Calculated properties

With MACE-MPA-0+D3(BJ) (machine-learned potential), we obtain for a neutral gallium vacancy (V_Ga) in Mg2Ga2S5 (space group P-3m1) (pure-element reservoirs, 36-atom supercell) a formation energy E_f of 4.88 eV.